First-principles data

Formula; Space group; System; Functional; Ionization potential (IP) [eV]
β-PbO; Pbcm; sheet, 1 layer; DFT (LDA); 5.1